## ScCo2IrB (No. 123)
r²SCAN results
K0: 174 GPa

## TiV5C6 (No. 12)
r²SCAN results
G: 221 GPa
Young's modulus of elasticity: 535 GPa
Poisson's ratio σ: 0.21
D_calc: 5.71 g cm⁻³
bulk modulus under hydrostatic loading: 311 GPa
AU: 0.05

## Li2In2TeS3 (No. 5)
r2SCAN+rVV10 results
mh* (17° from a): 0.41 mₑ
mh* (∥ b): 1.6 mₑ
hole effective mass mh* at 17° from the (001) normal: 5.6 mₑ

## La6RhP2S3 (No. 12)
r2SCAN+rVV10 results
CIE L*: 59
redness (a*): -2
b* coordinate in CIELAB colour space: -7
metric chroma C*ab: 8

## TaAsPCl13 (No. 36)
r2SCAN+rVV10 results
density-of-states mass of conduction electrons: 14 mₑ
electron effective density of states (Nc) at 300 K: 1.3e+21 cm⁻³
gap to the next-higher conduction band: 0.00 eV
hole effective mass: 6.4 mₑ
DOS effective mass m*_DOS (holes): 6.9 mₑ
effective DOS Nv (T = 300 K): 4.5e+20 cm⁻³

## Sr2CaAlSi2 (No. 72)
r²SCAN results
D_calc: 2.90 g cm⁻³

## LaFe5P3 (No. 63)
r²SCAN results
site-resolved magnetic moment (La): -0.05 Bohr magnetons

## Ag2MnSnSe4 (No. 31)
r2SCAN+rVV10 results
elastic stiffness constant C11: 65.7 GPa
elastic stiffness constant C12: 39.5 GPa
elastic stiffness constant C13: 35.9 GPa
elastic stiffness constant C22: 66.1 GPa
elastic stiffness constant C23: 43.0 GPa
elastic stiffness constant C33: 81.9 GPa

## Na3In3RuO8 (No. 166)
r²SCAN results
electron effective mass: 8.30 mₑ

## Ba4InTe5 (No. 79)
r2SCAN+rVV10 results
magnitude of the In quadrupole coupling constant: 100 MHz
highest nuclear quadrupole resonance frequency of indium: 16.7 MHz

## Rb2LiInAs2 (No. 72)
r2SCAN+rVV10 results
energy separation between the two highest valence bands: 0.11 eV

## Y2Ag2Sn3 (Cmcm)
r²SCAN results
DOS at EF with SOC: 0.27 per eV per atom

## LiTlReBr6 (P-31c)
HSE results
calculated Eg: 2.49 eV

## LiSrYSe3 (No. 12)
r2SCAN+rVV10 results
heat of formation: -2.09 eV atom⁻¹

## Na3Cr(PO4)2 (No. 12)
r2SCAN+U results
max. atomic-sphere spin moment ms: 2.45 Bohr magnetons

## Sc2MgZr5 (No. 38)
r²SCAN results
volume per atom: 23.5 Å3/atom

## RbNaLa2Br8 (No. 10)
r2SCAN+rVV10 results
energy above hull (E_hull): 111 meV atom⁻¹
crystal binding energy relative to isolated atoms: 3.93 eV atom⁻¹
D_calc: 3.81 g cm⁻³

## Mn2Zr3S8 (No. 12)
r²SCAN results
distance between the nearest manganese and sulfur atoms: 2.42 angstrom
distance between the nearest zirconium and sulfur atoms: 2.50 angstrom

## SrCaCu2 (R3m)
r2SCAN+rVV10 results
CIE L*: 85
redness (a*): 1
b* coordinate in CIELAB colour space: 17
metric chroma C*ab: 17

## Nb3WSe2S6 (No. 44)
r2SCAN+rVV10 results
Nb 4d PDOS per atom integrated over occupied states: 4.1
W 5d PDOS per atom integrated over occupied states: 4.8
Se 4p PDOS per atom integrated over occupied states: 4.2
DOS-weighted average of E − EF over occupied Se 4p states: -2.87 eV
S 3p PDOS per atom integrated over occupied states: 4.4
DOS-weighted average of E − EF over occupied S 3p states: -3.34 eV

## K2HfI2Br4 (I4/mmm)
HSE results
calculated Eg: 3.67 eV

## V3MnRu4 (No. 166)
r²SCAN results
distance between the nearest vanadium and ruthenium atoms: 2.50 angstrom
distance between the nearest manganese and ruthenium atoms: 2.62 angstrom

## BaNb4O5F (No. 123)
r²SCAN results
elastic stiffness constant C11: 421 GPa
elastic stiffness constant C12: 100 GPa
elastic stiffness constant C13: 88.9 GPa
elastic stiffness constant C33: 264 GPa
elastic stiffness constant C44: 80.4 GPa
elastic stiffness constant C66: 115 GPa

## YSbBr6 (No. 5)
r2SCAN+rVV10 results
electron effective mass: 1.60 mₑ

## MgIr2Ga (No. 123)
r²SCAN results
Ir 5d PDOS at EF (states/eV/Ir atom): 0.29
Ga 4s PDOS at EF (states/eV/Ga atom): 0.017
Ga 4p PDOS at EF (states/eV/Ga atom): 0.14

## EuPd2Si2 (I4/mmm)
r²SCAN results
CIE L*: 79
redness (a*): 2
b* coordinate in CIELAB colour space: 21
metric chroma C*ab: 21

## ZnSi64 (No. 215)
r²SCAN results
Zn 3d PDOS per atom integrated over occupied states: 9.9
occupied Zn 3d band center relative to the valence band maximum: -8.53 eV
Si 3p PDOS per atom integrated over occupied states: 2.8
occupied Si 3p band center relative to the valence band maximum: -4.42 eV

## Na3SnAs3 (No. 8)
HSE results
calculated Eg^SOC: 0.00 eV

## C4H20I8N2O4Sb2 (No. 14)
r2SCAN+rVV10 results
electron effective mass in a direction tilted 7 degrees from the c axis: 1.4 mₑ
electron m* (∥ b): 2.5 mₑ
me* (7° from a*): 4.8 mₑ

## ordered Mg0.5Zn0.5Po (No. 122)
HSE results
calculated direct band gap: 1.19 eV
calculated Eg^SOC: 0.35 eV
calculated lowest direct bandgap including spin-orbit interaction: 0.35 eV

## Y4RhTe2Se (P2/m)
r2SCAN+rVV10 results
bare intraband plasma frequency ħω_p: 2.74 eV
lowest principal unscreened plasma frequency: 2.44 eV
lowest plasmon energy: 15.11 eV
solar energy absorption of an opaque layer: 61 %
luminous transmittance of a 10 nm thick film: 46 %
width of the hyperbolic region: 0.00 eV

## C22H26Br2N2O2 (No. 2)
r2SCAN+rVV10 shifted to the HSE06 gap results
direct optical absorption onset E_onset at 1 μm⁻¹: 3.71 eV
calculated offset of the absorption onset above the band gap: 0.07 eV
direct optical absorption onset E_onset at 10 μm⁻¹: 3.90 eV
linear absorption coefficient (direct transitions, 589 nm): 0.00 per μm
limiting efficiency of a 0.5-micrometre-thick solar cell based on the direct absorption spectrum: 0.5 %